DFT results

[BEEF-vdW] rhombohedral intermetallic Zn₃Ga₅ (R-3m), silver atom occupying a zinc lattice site, 1 in every 12 substituted (remark: doubtful): DOS near E_F (about ±0.4 eV) = 0.371 states/eV per atom
[WC] tetragonal intermetallic Cr₂Ga (I4/mmm): DOS near E_F (about ±0.4 eV) = 0.785 states/eV per atom
[BLYP] Sc6ZrS8 (Fm-3m), Se substituting for S (6-fold site), 1 in 32: DOS near E_F (about ±0.4 eV) = 0.549 states/eV per atom
[MS0] rhombohedral titanium indium sulfide (Ti₂InS) (R-3m): DOS near E_F (about ±0.4 eV) = 0.807 states/eV per atom
[r2SCAN+D3(BJ)-ATM] monoclinic hafnium titanium molybdenum nitride (HfTi₄MoN₆) (C2/m): DOS near E_F (about ±0.4 eV) = 0.393 states/eV per atom
[DFT-HSE06] monoclinic intermetallic Y₃Ag₂Al₇ (C2/m), cadmium atom occupying an aluminum lattice site (6-fold site), 1 in every 21 substituted: DOS near E_F (about ±0.4 eV) = 0.318 states/eV per atom
[DFT-HSE06] L12 Ni3Ge (Pm-3m): DOS near E_F (about ±0.4 eV) = 0.440 states/eV per atom
[DFT-PBEsol] monoclinic magnesium iridium phosphide (MgIrP) (P2₁/c): DOS near E_F (about ±0.4 eV) = 0.223 states/eV per atom